Calculated properties

* amorphous InGaZnO4 of low density (4.75 g/cm³), O atom (neighbours Zn at 1.86 Å (which has 3 O), Ga at 1.93 Å (4 O), Ga at 1.98 Å (5 O); 3.73 Å from the defect) at an O vacancy (charge +2; the missing O was bonded to 2 In and 1 Zn; nearest metals In at 2.5 Å, Zn at 2.6 Å, In at 2.7 Å, Ga at 3.3 Å and Ga at 3.6 Å): LAK on r²SCAN geometries (remark: such values missed their lab check; a learned potential made the glass; the structure isn't a minimum in HSE06; includes a lasting rearrangement of the glass) quadrupole coupling C_Q of ¹⁷O 4.44 MHz, field-gradient asymmetry η 0.30